Computed values

We ran DFT-LDA on rhombohedral Ag (R-3m, no. 166) and found that its near-Fermi-level density of states (DOS, window half-width ≈ 0.2 eV) is 0.273 states/eV per atom and its Fermi-surface average of vF is 13.55 10⁵ m/s.

We ran DFT (PBEsol) on a (100) film of Ti2SiGe (about 7 Å thick (on the ordered crystal's own axes)) and found that its near-Fermi-level density of states (DOS, window half-width ≈ 0.2 eV) is 0.712 states/eV per atom.

We ran DFT (PBE) on the (110) surface plane of tetragonal CoNiCu (I4mm, no. 107) (film thickness 5.2 Å) and found that its near-Fermi-level density of states (DOS, window half-width ≈ 0.2 eV) is 1.171 states/eV per atom, its degree of spin polarisation around EF is -75.37 % and its largest single-site spin moment (m_max) is 1.911 μ_B.

We ran r2SCAN meta-GGA on the (001) surface plane of orthorhombic ZrSi2 (Cmcm, no. 63) (film thickness 7.4 Å) and found that its near-Fermi-level density of states (DOS, window half-width ≈ 0.2 eV) is 0.374 states/eV per atom.

We ran DFT (PBEsol) on the (100) surface plane of ε-Cu3Sn (Pmmn, no. 59) (film thickness 6.4 Å) and found that its near-Fermi-level density of states (DOS, window half-width ≈ 0.2 eV) is 0.363 states/eV per atom.

When trigonal NbAlMo (P3m1, no. 156) is calculated with r2SCAN+SOC, the near-Fermi-level density of states (DOS, window half-width ≈ 0.2 eV) is 0.466 states/eV per atom and the Fermi-surface average of vF is 4.258 10⁵ m/s.

We ran DFT (PBEsol) on the (110) surface plane of L10 CoNi (P4/mmm, no. 123) (film thickness 3.4 Å) and found that its near-Fermi-level density of states (DOS, window half-width ≈ 0.2 eV) is 1.356 states/eV per atom, its degree of spin polarisation around EF is -74.38 % and its largest single-site spin moment (m_max) is 1.917 μ_B.

We ran DFT-LDA on the (0001) surface plane of rhombohedral Li5Sn2 (R-3m, no. 166) (film thickness 13.2 Å) and found that its near-Fermi-level density of states (DOS, window half-width ≈ 0.2 eV) is 0.508 states/eV per atom.